compound, symmetry, theory, result
ScPt6Sn, "Fm-3m, cubic", r2SCAN, ρ 17.29 g/cm^3; signed distance to the hull of all other phases (positive above) 22 meV atom⁻¹; atomization energy per atom 5.92 eV atom⁻¹; N(EF) 0.44 per eV per atom
Ge5Te6, C2/c, r2SCAN, ρ 5.34 g/cm^3; signed distance to the hull of all other phases (positive above) 53 meV atom⁻¹; atomization energy per atom 3.01 eV atom⁻¹
La5In2Te2, "Cmce, orthorhombic", r²SCAN+rVV10, ρ 6.56 g/cm^3; signed distance to the hull of all other phases (positive above) 16 meV atom⁻¹; atomization energy per atom 4.62 eV atom⁻¹; N(EF) 0.72 per eV per atom
fluorite-type AuGa2, -, r2SCAN, ρ 9.85 g/cm^3; signed distance to the hull of all other phases (positive above) -79 meV atom⁻¹; atomization energy per atom 3.26 eV atom⁻¹; N(EF) 0.28 per eV per atom